DFT results

Task: estimate the LAK on r²SCAN geometries result for an O atom (of a hydroxyl; neighbours Ga at 1.91 Å (which has 4 O), In at 2.21 Å (6 O); H at 0.974 Å; 0.97 Å from the defect) at interstitial H (charge -1; as a hydroxyl; nearest metals Ga at 2.5 Å, Ga at 2.7 Å, In at 2.7 Å, Zn at 2.7 Å and Ga at 2.8 Å) in amorphous InGaZnO4 (remark: such values missed their lab check; a learned potential made the glass; it may ionize in a larger cell; metals trap two of the electrons, and in HSE06 such forms are almost never as stable as charge +1; includes a lasting rearrangement of the glass; the sign means little, as η is near 1).
Answer: C_Q (e²qQ/h) of ¹⁷O -6.28 MHz and asymmetry parameter η of the electric field gradient tensor 0.83

Q: What does rev-vdW-DF2 give for TaI₅* + AlI₂* -> TaI₄* + AlI₃* on Al-terminated Al₃Ta (110)?
A: The length of the breaking Ta-I bond in the transition state is 3.32 Å, the forming I-Al bond distance at the TS is 3.16 Å, the absolute value of the transition-state imaginary frequency, frozen slab is 39 1/cm, the Q_ads^TS (Bader, net) is -2.41 e and the zero-point energy contribution to the forward activation barrier is -0.01 eV.

Task: estimate the binary-encounter-Bethe (BEB) theory on Hartree-Fock orbitals with an ωB97M-V threshold result for gaseous VF3 (name: vanadium trifluoride) (remark: not checked against measurements; Hartree-Fock's electronic state may differ from DFT's).
Answer: maximum total electron-impact ionization cross section 5.77 Å² and electron energy at the ionization cross section maximum 124 eV

Q: What does r²SCAN-D4//PBE0-D3(BJ) give for the gas-phase reaction Hf(NMe2)3(NEt2) → Hf(NHEt)(NMe2)3 + C2H4 (remark: not checked against measurements)?
A: The heat of reaction at 298 K (ΔH, negative if exothermic) is 84.7 kJ mol⁻¹.

Task: estimate the rev-vdW-DF2 result for solid Sb4O6 (SMILES [O]1[Sb]2[O][Sb]3[O][Sb]1[O][Sb]([O]2)[O]3) (molecular crystal, space group Fd-3m, 2 formula units per primitive cell) (remark: this method missed its lab check on differences between like compounds; melting and decomposition are ignored; this functional's sublimation energies depend on the pseudopotentials).
Answer: decimal logarithm of the saturated vapour pressure in Pa at 25 °C -21.8, decimal logarithm of the saturated vapour pressure in Pa at 550 °C 1.6, decimal logarithm of the saturated vapour pressure in Pa at 600 °C 2.3, decimal logarithm of the saturated vapour pressure in Pa at 650 °C 2.9 and T_subl at p_sat = 1 Torr 862 K

Q: What does r²SCAN+rVV10 give for single Mg atom on free-standing graphene with a six-atom vacancy (one ring removed) whose 6 edge atoms are each terminated by one H (at the relaxed adatom position) (remark: this method missed its lab check)?
A: The distance from the sheet's mid-plane is 2.86 Å.

Q: What does transition-state theory with Eckart tunneling on CCSD(T)//ωB97X-D3(BJ) give for the gas-phase reaction Ga(C₂H₅)₃ + HCl → Ga(C₂H₅)₂Cl + C₂H₆ (remark: the same calculation in ωB97M-V missed its lab check on rates; its basis overbinds saddles with such heavy atoms, so the barrier is probably too low)?
A: The log10 k at 100 °C (high-pressure limit, k in cm³ molecule⁻¹ s⁻¹) is -15.5, the log10 k at 200 °C (high-pressure limit, k in cm³ molecule⁻¹ s⁻¹) is -15.0, the log10 k at 300 °C (high-pressure limit, k in cm³ molecule⁻¹ s⁻¹) is -14.6 and the log10 k at 400 °C (high-pressure limit, k in cm³ molecule⁻¹ s⁻¹) is -14.4.

Task: estimate the DD-r²SCAN result for a Nb-on-Si substitution (NbSi) in zinc-blende Si₀.₅Ge₀.₅ (ordered compound, not a random alloy, M_tot(q = +1) = 0 μB, M_tot(q = 0) = 1 μB) (remark: one vibration describes it poorly; such values missed their lab check).
Answer: mean number of phonons emitted (Huang–Rhys factor) on relaxing in charge state +1 from the charge 0 geometry 9.4, effective phonon frequency ħΩ for charge state +1 in the +1/0 configuration coordinate diagram 14 meV, mean number of phonons emitted (Huang–Rhys factor) on relaxing in charge state 0 from the charge +1 geometry 37, effective phonon frequency ħΩ for charge state 0 in the +1/0 configuration coordinate diagram 13 meV and emission bandwidth at 0 K for electron capture by a center of charge +1 0.04 eV

Q: What does rev-vdW-DF2 give for the MoSi₂(110) surface step (CH₃)₃CNH₂(a) → (CH₃)₃CNH(a) + H(a) (tetragonal phase, Mo/Si-terminated) (remark: not checked against measurements)?
A: The reaction energy relative to isolated adsorbed species, without coadsorbate interactions is 0.16 eV.

Q: What does DD-PBE0 on HSE06 geometries give for the P–O complex (P(Si)–Oᵢ) in β-Si₃N₄ (charge 0, spin 1/2, about Cs symmetry, nucleus: Si with 4 N at 1.73 to 1.75 Å, 3.34 Å from the atom with the most spin, mean of 2 alike) (remark: the isotropic part lacks core polarization)?
A: The ²⁹Si Fermi contact term is 2.29 MHz and the anisotropic part b of the silicon-29 hyperfine interaction (where A∥ = a + 2b) is -0.52 MHz.

Q: What does B2GP-PLYP-D3(BJ)//ωB97X-D3(BJ) give for the electron-induced dipolar dissociation of gaseous SnH₂I₂ into H⁻ and SnHI₂⁺ (remark: not checked against measurements)?
A: The thermochemical reaction threshold ΔE(0 K) is 9.82 eV.

Task: estimate the DD-r²SCAN result for a Ti-on-Si substitution (TiSi) in 4H-SiC (P6₃mc) (at the k site of Si, total magnetic moment 0 μ_B for q = 0 and 1 μ_B for q = -1).
Answer: transition level ε(1−/0) measured from the VBM 3.15 eV and transition level ε(1−/0) measured down from the CBM 0.36 eV
Experiment gives SiC (4H, P63mc) a defect level below the conduction band of 0.11 eV (for Ti, acceptor, shallower of two Ti levels) and a defect level below the conduction band of 0.12 eV (for Ti, acceptor).

Q: What does r²SCAN give for an In atom (with a share of the trapped electrons; neighbours O at 2.13, 2.18, 2.20 and 2.26 Å; nearest metal Ga at 2.65 Å; 4.54 Å from the defect) at interstitial H (charge -1; as a hydroxyl; nearest metals Ga at 2.4 Å, In at 2.4 Å, Ga at 2.6 Å, Ga at 2.7 Å and Ga at 3.3 Å) in amorphous multicomponent oxide with In, Ga and Zn cations in a mole ratio of 1:4:1 (remark: not checked against measurements; a learned potential made the glass; metals trap two of the electrons, and in HSE06 such forms are almost never as stable as charge +1; includes a lasting rearrangement of the glass; without the cell's charged background, about 0.2 eV higher per unit of positive charge; with the core hole its sign may differ)?
A: The In 1s binding energy shift in the initial-state approximation, relative to the In mean in the pristine film is -0.12 eV and the In 1s binding energy shift in the initial-state approximation, relative to the same atom without the defect is -0.13 eV.

Q: What does transition-state theory on rev-vdW-DF2//r²SCAN+rVV10 give for the reaction iPrOH → OiPr* + H* (by O-H scission; iPrOH = isopropanol) on bare Mo(110) slab (in-plane cell area 1.12 nm², pressure of the gas 10 Pa) (remark: this method missed its lab check on sticking probabilities)?
A: The Arrhenius activation energy E_a with the adsorbed state as initial state, T = 250 °C is 0.12 eV, the decadic logarithm of the rate coefficient in s⁻¹ for reaction out of the adsorbed state at 250 °C is 11.8, the log10 of the reverse rate constant in s⁻¹ at 250 °C is -3.6 and the log10 γ (γ = reaction probability per collision) at 250 °C is 0.0.

Q: What does ωB97X-D3(BJ) give for gaseous CHFBrI (name: bromofluoroiodomethane)?
A: The θ(Br–C–I) is 112 deg, the θ(F–C–H) is 109 deg, the θ(F–C–I) is 110 deg and the θ(H–C–I) is 108 deg.

Task: estimate the r²SCAN+rVV10 result for wurtzite AlN with B on 8.33% of the cation sites ((0001) film at +3% biaxial strain, one quasi-random Al44B4N48 cell, single domain) (remark: not checked against measurements).
Answer: elastic modulus C11 360 GPa, elastic modulus C12 101 GPa, elastic modulus C13 110 GPa, elastic modulus C33 307 GPa and elastic modulus C44 135 GPa

Task: estimate the DD-PBE0 on r²SCAN geometries result for an extra La atom in hydrogenated amorphous silicon nitride (SiN:H) with 20% H (charge +1, Fermi level at mid-gap, mean over cells' lowest sites) (remark: not checked against measurements; the glass is a bond-switching model; the guest binds to a flaw of the glass in some cells).
Answer: dissolution energy with respect to a free La atom -7.01 eV

Q: What does HSE06 on r²SCAN geometries give for an O atom (bonded to 2 Ga and 1 Zn; 3.44 Å from the defect) at interstitial H (charge -1; as a hydroxyl; nearest metals Zn at 2.4 Å, Zn at 2.5 Å, Zn at 2.8 Å, In at 2.9 Å and Ga at 2.9 Å) in amorphous multicomponent oxide with In, Ga and Zn cations in a mole ratio of 1:3:2 (remark: such values missed their lab check; a learned potential made the glass; metals trap two of the electrons, and in HSE06 such forms are almost never as stable as charge +1)?
A: The C_Q (e²qQ/h) of ¹⁷O is 5.33 MHz.

Q: What does detailed balance with unit sticking on rev-vdW-DF2 give for SiO* on Si-terminated PtSi(011) (setting with b < a < c) (remark: this method missed its lab check on binding energies)?
A: The log₁₀ of the desorption rate coefficient in s⁻¹ at 200 °C is -10.6, the log₁₀ of the desorption rate coefficient in s⁻¹ at 300 °C is -5.9 and the log₁₀ of the desorption rate coefficient in s⁻¹ at 400 °C is -2.6.

Q: What does HSE give for Ta at an interstitial site (Taᵢ) in α-Al₂O₃ (Δμ_i = 0 for all elements, relative to the elemental phases) (remark: a lower state may be missing; a hybrid suits this metal reservoir poorly; not checked against measurements)?
A: The energy of formation for net charge +3 with the electron chemical potential at the VBM is -3.81 eV, the energy of formation for net charge +1 with the electron chemical potential at the VBM is 6.69 eV, the energy of formation for net charge 0 with the electron chemical potential at the VBM is 13.71 eV, the energy of formation for net charge -2 with the electron chemical potential at the VBM is 27.97 eV and the energy of formation for net charge -3 with the electron chemical potential at the VBM is 35.68 eV.

Task: estimate the r²SCAN result for a freestanding nanowire (growth direction [110], diameter 0.49 nm) of RhAl (Pm-3m) (longitudinal transport at 300 K, one 6-atom Al₃Rh₃ unit per period) (remark: not checked against measurements; gapped, so only thermal carriers conduct and the value is very unsure).
Answer: ballistic conductance 0.119 G₀, ballistic conductance per unit cross-sectional area 0.0491 ×10¹⁵ S/m², ratio of ballistic conductance per cross-sectional area to that of the bulk 0.119 and conductivity normalised by its bulk value at the same constant τ 0.0532

Task: estimate the CCSD(T)//ωB97X-D3(BJ) result for the gas-phase reaction MoCl₅ + H₂O₂ → Mo(OOH)Cl₄ + HCl (remark: the same calculation in ωB97M-V missed its lab check on transition metals' reaction enthalpies).
Answer: heat of reaction ΔH at 298 K -26.8 kJ mol⁻¹

Task: estimate the r²SCAN+rVV10 result for boron-doped wurtzite GaN (4.17% of cation sites) ((0001) film, +3% epitaxial strain, one Ga₄₆B₂N₄₈ SQS supercell).
Answer: average effective coordination number of Ga 4.0, average first-shell bond length of Ga 1.971 Å, average effective coordination number of B 4.0, average first-shell bond length of B 1.681 Å, average effective coordination number of N 3.8 and average first-shell bond length of N 1.945 Å

Task: estimate the r²SCAN+rVV10//rev-vdW-DF2 result for the reaction CH3CHCH2* → CH2CHCH2* + H* on Al-terminated θ-CuAl2(001) (remark: not checked against measurements).
Answer: reaction energy relative to isolated adsorbed species, without coadsorbate interactions 0.37 eV